| crystal | space group | system | method | remark | result | experimental value |
|---|---|---|---|---|---|---|
| NiAs-type CuSn | - | (0001)-plane biaxial strain: +2%, cell clamped out of plane | PET-MAD-S 1.6 (machine-learned potential) | - | wavenumber of the lowest-lying optical phonon at the Brillouin zone centre (negative if imaginary) 89.54 cm-1 | - |
| ordered In0.5Al0.5Sn | P4/mmm | - | DFT-HSE06 | doubtful: it relaxed to a cell whose proportions differ from the given one's by over 8% | wavenumber of the lowest-lying optical phonon at the Brillouin zone centre (negative if imaginary) 25.97 cm-1 | - |
| Nb2SrBa3O9 | P-3m1 | +3% uniaxial deformation along [11-20], cell otherwise fixed | DFT-PBEsol | - | wavenumber of the lowest-lying optical phonon at the Brillouin zone centre (negative if imaginary) -109.1 cm-1; mean electronic dielectric constant ε∞ 4.524; static refractive index n(0) averaged over directions 2.127 | - |
| CuCNS | P63mc | +3.6% shear, axes [0001] and [1-100] | DFT-PBEsol | - | wavenumber of the lowest-lying optical phonon at the Brillouin zone centre (negative if imaginary) 29.68 cm-1; mean electronic dielectric constant ε∞ 5.041; static refractive index n(0) averaged over directions 2.245 | - |
| NS2O | P-1 | at 8 GPa | r2SCAN+D3(BJ) | - | wavenumber of the lowest-lying optical phonon at the Brillouin zone centre (negative if imaginary) 42.26 cm-1 | - |
| ThTeF2 | Pmmn | - | DFT-r2SCAN | - | wavenumber of the lowest-lying optical phonon at the Brillouin zone centre (negative if imaginary) 65.49 cm-1 | - |
| GaIn3P3As | Amm2 | (001)-plane biaxial strain: +2% | DFT-r2SCAN | - | wavenumber of the lowest-lying optical phonon at the Brillouin zone centre (negative if imaginary) 54.36 cm-1 | - |
| CdCu2GeS3Se | Cm | - | DFT-r2SCAN | - | wavenumber of the lowest-lying optical phonon at the Brillouin zone centre (negative if imaginary) 56.94 cm-1 | - |
| GeS2 | I-42d | (110)-plane biaxial strain: -1.2% | rev-vdW-DF2 | doubtful: it relaxed to a cell whose proportions differ from the given one's by over 8% | wavenumber of the lowest-lying optical phonon at the Brillouin zone centre (negative if imaginary) 96.29 cm-1 | - |
| SnPbSr2O6 | P21/c | at 12 GPa | DFT-PBEsol | - | wavenumber of the lowest-lying optical phonon at the Brillouin zone centre (negative if imaginary) 83.52 cm-1 | - |
| LiCuSc2Se4 | I-42m | - | DFT-r2SCAN | - | wavenumber of the lowest-lying optical phonon at the Brillouin zone centre (negative if imaginary) 60.28 cm-1; mean electronic dielectric constant ε∞ 6.230; static refractive index n(0) averaged over directions 2.496 | - |
| wurtzite GaP | - | at 2 GPa | DFT-PBEsol | - | wavenumber of the lowest-lying optical phonon at the Brillouin zone centre (negative if imaginary) 71.20 cm-1; mean electronic dielectric constant ε∞ 10.25; static refractive index n(0) averaged over directions 3.201 | GaP (F-43m) at ambient pressure: electronic permittivity = 9.036 (300 K), refractive index = 3.3 (at 650 nm) |
| ScY2Mg3 | P4/mmm | - | DFT-PBEsol | - | wavenumber of the lowest-lying optical phonon at the Brillouin zone centre (negative if imaginary) 93.26 cm-1; ρab (phonon-limited, 300 K) 48.05 μΩ-cm; phonon contribution to the c-axis resistivity at room temperature 53.49 μΩ-cm; EPC constant λ 0.448; electronic MFP λe (T = 300 K) 2.733 nm | - |
| Cd2PbS3 | Imm2 | uniaxial strain ε = +3% along [001] | DFT-PBEsol | - | wavenumber of the lowest-lying optical phonon at the Brillouin zone centre (negative if imaginary) 24.99 cm-1; mean electronic dielectric constant ε∞ 6.585; static refractive index n(0) averaged over directions 2.566 | - |
| RbAuF6 | R-3 | - | DFT-PBEsol | - | wavenumber of the lowest-lying optical phonon at the Brillouin zone centre (negative if imaginary) 55.27 cm-1; mean electronic dielectric constant ε∞ 2.458; static refractive index n(0) averaged over directions 1.568; birefringence Δn (ne − no) 0.034 | - |
| CuO | P42/mmc | -2.4% uniaxial strain along [100] | DFT-HSE06 | - | wavenumber of the lowest-lying optical phonon at the Brillouin zone centre (negative if imaginary) 167.7 cm-1 | - |
| Sc3CdN | Pm-3m | - | DFT-r2SCAN | - | wavenumber of the lowest-lying optical phonon at the Brillouin zone centre (negative if imaginary) 140.2 cm-1 | - |
| AlSnRbF6 | P1 | - | PET-MAD-S 1.6+D3(BJ) (machine-learned potential) | doubtful | wavenumber of the lowest-lying optical phonon at the Brillouin zone centre (negative if imaginary) 28.87 cm-1 | - |
| Al2S3 | R-3 | - | DFT-r2SCAN | - | wavenumber of the lowest-lying optical phonon at the Brillouin zone centre (negative if imaginary) 171.1 cm-1; mean electronic dielectric constant ε∞ 6.008; static refractive index n(0) averaged over directions 2.451; birefringence Δn (ne − no) -0.049 | - |
| Zn2NaKP2 | P4mm | - | DFT-r2SCAN | - | wavenumber of the lowest-lying optical phonon at the Brillouin zone centre (negative if imaginary) 105.0 cm-1 | - |
| GaZnTi | P-6m2 | - | SevenNet-l3i5 (machine-learned potential) | - | wavenumber of the lowest-lying optical phonon at the Brillouin zone centre (negative if imaginary) 111.5 cm-1 | - |
| Sn2BaTl2Te4 | C2/m | - | optB88-vdW | - | wavenumber of the lowest-lying optical phonon at the Brillouin zone centre (negative if imaginary) 26.24 cm-1 | - |
| In5GaP2Bi4 | C2 | lattice parameters set to In5GaAs2Bi4 values | DFT-r2SCAN | - | wavenumber of the lowest-lying optical phonon at the Brillouin zone centre (negative if imaginary) 29.53 cm-1 | - |
| GaRbH4 | F-43m | - | GAM | - | wavenumber of the lowest-lying optical phonon at the Brillouin zone centre (negative if imaginary) -163.8 cm-1; mean electronic dielectric constant ε∞ 2.565; static refractive index n(0) averaged over directions 1.601; birefringence Δn (ne − no) 0.000 | - |
| SrCuAsF | P4/nmm | - | SevenNet-0 (machine-learned potential) | - | wavenumber of the lowest-lying optical phonon at the Brillouin zone centre (negative if imaginary) 55.87 cm-1 | - |
| MoWSi2C4 | P3m1 | uniaxial strain ε = +2% along [0001] | DFT-r2SCAN | - | wavenumber of the lowest-lying optical phonon at the Brillouin zone centre (negative if imaginary) 74.18 cm-1 | - |
| Cd2Pb3S3Te2 | R3m | - | MACE-MPA-0 (machine-learned potential) | - | wavenumber of the lowest-lying optical phonon at the Brillouin zone centre (negative if imaginary) 26.57 cm-1 | - |
| Cu4K4SeS3 | Imm2 | (010)-plane biaxial strain: +2.4% | DFT-HSE06 | - | wavenumber of the lowest-lying optical phonon at the Brillouin zone centre (negative if imaginary) 56.75 cm-1 | - |
| Cu2LaMg | Fm-3m | (111)-plane biaxial strain: +3.6%, cell clamped out of plane | optB88-vdW | doubtful: the result may have an error that comes from the set-up or the analysis | wavenumber of the lowest-lying optical phonon at the Brillouin zone centre (negative if imaginary) 59.31 cm-1 | - |
| Cd2BaS3 | Immm | lattice parameters set to BaSr2S3 values | DFT-HSE06 | - | wavenumber of the lowest-lying optical phonon at the Brillouin zone centre (negative if imaginary) -160.6 cm-1 | - |
| Ba2Sr2As2O | I4/mmm | - | SevenNet-0 (machine-learned potential) | - | wavenumber of the lowest-lying optical phonon at the Brillouin zone centre (negative if imaginary) 51.06 cm-1 | - |
| Mo2P3 | P-6m2 | - | HSE12s | - | wavenumber of the lowest-lying optical phonon at the Brillouin zone centre (negative if imaginary) 153.8 cm-1 | - |